Simulation summary

transition-state theory on HSE06-D3(BJ)//r2SCAN+rVV10 run on amorphous Ta2O5 with 4.7×10¹⁴ OH/cm², pyridine adsorbed, 1.27 nm² cell (remark: not checked against measurements; one patch of a glass that a learned potential made; the slab has a lower form) finished: Arrhenius desorption activation energy of the intact molecule at 250 °C = 1.42 eV, log10(k_des/s⁻¹) for molecular desorption at 150 °C = 0.1, log10(k_des/s⁻¹) for molecular desorption at 250 °C = 3.4, log10(k_des/s⁻¹) for molecular desorption at 350 °C = 5.5, log10(k_des/s⁻¹) for molecular desorption at 450 °C = 7.1
r2SCAN+rVV10 run on a single Hf adatom on Ru(0001) finished: nearest-neighbour distance to Ru at the preferred adsorption site = 2.48 Å, perpendicular height over the clean surface's highest atom, in the most favorable site = 1.90 Å, Bader partial charge at the energetically preferred site = 1.17 e, abs(μ_spin) on the adatom (Hirshfeld, lowest site) = 0.00 μ_B, energy cost of moving from the fcc to the hcp hollow = -0.347 eV
scalar-relativistic ωB97M-V run on neutral Na atom interacting with a neutral Kr atom in vacuum, lowest electronic state found, head-on collision, by centre-of-mass energy (remark: not checked against measurements) finished: minimum approach distance at an energy of 1000 eV = 0.4672 Å, minimum approach distance at an energy of 3000 eV = 0.3059 Å
hybrid DFT (HSE06) run on cubic Sc2O3 (Ia-3), P on Sc's site, on the 8a site with 6 O neighbours at a mean 2.12 Å finished: distance between P and its nearest neighbor O in the +2 charge state = 1.76 Å, P displacement from the ideal lattice site, charge state +2 = 0.00 Å, distance between P and its nearest neighbor O in the 0 charge state = 1.67 Å, P displacement from the ideal lattice site, charge state 0 = 0.46 Å